At the r2SCAN meta-GGA level, ordered Sn₀.₂₅Ge₀.₁₂₅Si₀.₆₂₅ in Cm, monoclinic shows a formation energy per atom of 0.1 eV atom⁻¹.

According to GGA-PBE, MgV2O4 in Imma has a unit-cell parameter a of 5.876 Å, a cell length b of 6.004 Å, a unit-cell parameter c of 8.517 Å, a ρ_calc of 4.204 g/cc, a mean nearest-neighbour distance of 1.941 Å and a minimum pair distance r_min around V sites of 1.883 Å. In the lab, MgV2O4 (magnesiocoulsonite, spinel, Fd-3m) shows a density of 4.31 g/cm³ (natural mineral).